When Ti at the Σ7 (0001) twist boundary in hexagonal close-packed Ru (one solute per 1.33 nm² of boundary area) is calculated with DFT (r2SCAN) (remark: this method missed its lab check), the segregation energy from a substitutional site in bulk Ru (negative if bound) (most stable site) is -0.38 eV.